First-principles data

Compound & Case & Method & Thermoelectric power at 900 K and a carrier density of 1e+18 cm⁻³ [uV/K] & Thermoelectric power at 900 K and a carrier density of 1e+19 cm⁻³ [uV/K] & Thermoelectric power at 900 K and a carrier density of 1e+20 cm⁻³ [uV/K] & Thermoelectric power at 900 K and a carrier density of 1e+21 cm⁻³ [uV/K] \\
\hline
orthorhombic MgB$_{12}$C$_{2}$ & electrons & HSE06 + spin-orbit coupling & -692 & -494 & -299 & -119 \\